Computed values

When Si₂OSeS₂ (space group P-4n2, No. 118) is calculated with r2SCAN, the bulk modulus B is 16 GPa. When ZrPtBa₃Se₃S₃ (space group Cc, No. 9) is calculated with r2SCAN, the bulk modulus B is 40 GPa.